Computed values

HSE06 ΔSCF on r2SCAN+rVV10 geometries gives a surface Al atom (bonded to 3 N; 2.0 Å below the adsorbate-free surface's top heavy atom) beside reacted ZnEt2 (split into C2H5Zn (on F) and C2H5 (on Al)) on AlN(0001) with 3/4 ML of F (1 ML = one per top-layer Al atom) (at a coverage of 1.00/nm²) (remark: its lab check passed, but had no case like this; the slab has an unscreened polarization field; the slab's own field lowers the top's lines by roughly 0.55 eV against the substrate's; its calibration, in a metal, may not carry over; other products may be lower; less sure, as electrons probably drifted into a level that the hole pulls down) a binding energy Eb of the aluminum 2p3/2 level with respect to the vacuum level of the surface without adsorbates (calibrated to one measured line) of 80.91 eV.
PBEsol ΔSCF on r2SCAN+rVV10 geometries predicts that a surface Al atom (bonded to 4 O, and to O of the adsorbate; 1.7 Å below the adsorbate-free surface's top heavy atom) beside intact adsorbed Hf(OtBu)4 on a-Al2O3 functionalized with OH at 7.2 groups/nm² (at a coverage of 0.45/nm²) (remark: its lab check passed, but had no case like this; one small patch, and a learned potential made the glass; the surface is metastable, as it has a lower form; partly dissociated, with a bond stretched by over 18%; its calibration, in a metal, may not carry over; a bond of the surface opens) has a binding energy Eb of the aluminum 2p3/2 level with respect to the vacuum level of the surface without adsorbates (calibrated to one measured line) of 79.32 eV.
PBEsol ΔSCF on r2SCAN+rVV10 geometries predicts that a surface Al atom (bonded to 7 Al, and to N and O of the adsorbate; 0.3 Å above the adsorbate-free surface's top heavy atom) beside reacted NO (split into N (on Al) and O (on Al)) on pristine aluminum (111) substrate (at a coverage of 0.91/nm²) (remark: its lab check passed, but had no case like this; other products may be lower) has an Al 2p3/2 core-level binding energy relative to EF (calibrated against one experimental peak) of 73.15 eV and an Al 2p3/2 binding energy shift relative to the substrate peak of 0.51 eV.